- LuTiZr6 in P-6m2: MACE-MPA-0 (machine-learned potential) enthalpy of formation 0.05 eV per atom
- rhombohedral Sc2Al2GaN5 in No. 166: hybrid DFT (HSE06) calculated E_g 2.40 eV